First-principles data

[GGA-PBEsol] Ag4Bi (C2/m, monoclinic) (remark: without LO-TO splitting): highest zone-center phonon = 133 cm-1
[MACE-MPA-0 (machine-learned potential)] Ag7AuIn2Sb (Cm) (remark: without LO-TO splitting): highest zone-center phonon = 123 cm-1
[GGA-PBEsol] Au2CuIn (I-4m2) (remark: without LO-TO splitting): highest zone-center phonon = 156 cm-1
[DFT-LDA] Ti2Mn2Ir2GaAl (P-4m2, tetragonal) (remark: without LO-TO splitting): highest zone-center phonon = 353 cm-1
[GGA-PBEsol] SrPb2Se3 (Immm) (remark: without LO-TO splitting): highest zone-center phonon = 157 cm-1
[PET-OMat-S (machine-learned potential)] Zr6FeMg5 (Immm, orthorhombic) (remark: without LO-TO splitting): highest zone-center phonon = 298 cm-1
[SevenNet-l3i5 (machine-learned potential)] BaSr3Ce2O6 (C2, monoclinic) (remark: without LO-TO splitting): highest zone-center phonon = 333 cm-1
[PET-OMat-S (machine-learned potential)] V5Mo4 (P-3m1, trigonal) (remark: without LO-TO splitting): highest zone-center phonon = 279 cm-1
[rVV10] C6H17BiN2O5 (P-1) (remark: without LO-TO splitting): highest zone-center phonon = 3115 cm-1
[MACE-MPA-0 (machine-learned potential)] RhAgCuAl5 (P3m1, trigonal) (remark: without LO-TO splitting): highest zone-center phonon = 318 cm-1
[MACE-MPA-0 (machine-learned potential)] Sr2Ag2PtO2Se2 (I4/mmm, tetragonal) (remark: doubtful: it relaxed to a cell whose proportions differ from the given one's by over 8%; without LO-TO splitting): highest zone-center phonon = 341 cm-1
[PET-MAD-S 1.6 (machine-learned potential)] Sn3Sb2Se6 (P-31m, trigonal) (remark: without LO-TO splitting): highest zone-center phonon = 179 cm-1
[PET-OMat-S (machine-learned potential)] Y4PdPtN4 (Cmmm, orthorhombic) (remark: without LO-TO splitting): highest zone-center phonon = 608 cm-1
[GGA-PBEsol] Ta4VTi5 (P4/mmm) (remark: without LO-TO splitting): highest zone-center phonon = 247 cm-1
[PET-OMat-S (machine-learned potential)] PbZn4S5 (I-4m2, tetragonal) (remark: without LO-TO splitting): highest zone-center phonon = 308 cm-1
[GGA-PBEsol] AgBSe2 (C2/c) (remark: without LO-TO splitting): highest zone-center phonon = 695 cm-1
[MACE-MPA-0 (machine-learned potential)] Ru3Mo4 (I4/mmm, tetragonal) (remark: doubtful: it relaxed to a cell whose proportions differ from the given one's by over 8%; without LO-TO splitting): highest zone-center phonon = 219 cm-1
[vdW-DF2] In3Ga3Sb2As4 (P3m1, trigonal) (remark: without LO-TO splitting): highest zone-center phonon = 217 cm-1
[SevenNet-l3i5 (machine-learned potential)] CdMnSSe (Pmm2, orthorhombic) (remark: without LO-TO splitting): highest zone-center phonon = 250 cm-1
[PET-MAD-S 1.6 (machine-learned potential)] Ga5AlP2As4 (Pmm2, orthorhombic) (remark: without LO-TO splitting): highest zone-center phonon = 396 cm-1
[MACE-MPA-0 (machine-learned potential)] Y2Ag2ZrSnS8 (C2/m, monoclinic) (remark: without LO-TO splitting): highest zone-center phonon = 315 cm-1
[PET-OMat-S (machine-learned potential)] K2MnF5 (P4/mmm) (remark: not the ground state; without LO-TO splitting): highest zone-center phonon = 549 cm-1
[CHGNet 0.3.0 (machine-learned potential)] CoMnF6 (R-3, rhombohedral) (remark: without LO-TO splitting): highest zone-center phonon = 476 cm-1
[GGA-PBEsol] Mg2CdZn2S5 (I-4m2, tetragonal) (remark: without LO-TO splitting): highest zone-center phonon = 409 cm-1